Computed values

crystal & space group & system & functional & D(EF) [states/eV per atom] \\
\hline
CoCuV(010) surface & No. 44 & slab thickness = 14.0 Å & GGA-PBE & 0.985 \\